DFT results

tarapacaite (potassium chromate) by HSE (remark: the highest of several in any direction) => LO(Γ) frequency 1020 1/cm
NdVO₄ (neodymium vanadate) in #141 by BLYP (remark: the highest of several in any direction) => LO(Γ) frequency 896 1/cm
Cu₂CoSnS₄ (copper cobalt tin sulfide) in #121 by r²SCAN (remark: the highest of several in any direction; with PBEsol+U's ε∞) => LO(Γ) frequency 345 1/cm
LiYF4 in I41/a by r2SCAN0 (remark: the highest of several in any direction) => LO(Γ) frequency 597 1/cm